[PET-MAD, by classical dynamics at 300 K] HfMoC2 (R3m), temperature: 1600: coefficient of linear thermal expansion (CLTE) at 300 K from MD simulations using a universal machine-learning potential = 5.6 ppm/K
[PET-MAD, by classical dynamics at 300 K] Hf2Zr2O (P4/mmm), temperature: 1200: coefficient of linear thermal expansion (CLTE) at 300 K from MD simulations using a universal machine-learning potential = 7.5 ppm/K
[PET-OMat, by classical dynamics at 300 K] Y2GaSi (Amm2), temperature: 1200: coefficient of linear thermal expansion (CLTE) at 300 K from MD simulations using a universal machine-learning potential = 11.8 ppm/K
[PET-MAD, by classical dynamics at 300 K] ScHf2Sb (Cmcm), temperature: 1800: coefficient of linear thermal expansion (CLTE) at 300 K from MD simulations using a universal machine-learning potential = 9.2 ppm/K
[PET-MAD, by classical dynamics at 300 K] Ni5Ge3 (C2/c), temperature: 1600: coefficient of linear thermal expansion (CLTE) at 300 K from MD simulations using a universal machine-learning potential = 16.8 ppm/K
[PET-MAD, by classical dynamics at 300 K] Y3As2Te (P-3m1), temperature: 1200: coefficient of linear thermal expansion (CLTE) at 300 K from MD simulations using a universal machine-learning potential = 11.3 ppm/K
[PET-MAD, by classical dynamics at 300 K] Ag2CuSbTe4 (I-42m), temperature: 1200: coefficient of linear thermal expansion (CLTE) at 300 K from MD simulations using a universal machine-learning potential = 4.7 ppm/K
[PET-MAD, by classical dynamics at 300 K] Sc4TiN5 (I4/mmm), temperature: 1600: coefficient of linear thermal expansion (CLTE) at 300 K from MD simulations using a universal machine-learning potential = 10.6 ppm/K
[PET-MAD, by classical dynamics at 300 K] TaGe (P213), temperature: 1600: coefficient of linear thermal expansion (CLTE) at 300 K from MD simulations using a universal machine-learning potential = 11.8 ppm/K
[PET-MAD, by classical dynamics at 300 K] Sc8ZrN6 (R-3), temperature: 1600: coefficient of linear thermal expansion (CLTE) at 300 K from MD simulations using a universal machine-learning potential = 9.5 ppm/K
[PET-MAD, by classical dynamics at 300 K] Sc6CN2 (C2/m), temperature: 1600: coefficient of linear thermal expansion (CLTE) at 300 K from MD simulations using a universal machine-learning potential = 9.7 ppm/K
[PET-MAD, by classical dynamics at 300 K] HfTiN2 (R-3m), temperature: 1600: coefficient of linear thermal expansion (CLTE) at 300 K from MD simulations using a universal machine-learning potential = 9.4 ppm/K
[PET-MAD, by classical dynamics at 300 K] NiRhAs (P4/nmm), temperature: 1200: coefficient of linear thermal expansion (CLTE) at 300 K from MD simulations using a universal machine-learning potential = 14.1 ppm/K
[PET-OMat, by classical dynamics at 300 K] TiAu4 (I4/m), temperature: 1000: coefficient of linear thermal expansion (CLTE) at 300 K from MD simulations using a universal machine-learning potential = 16.2 ppm/K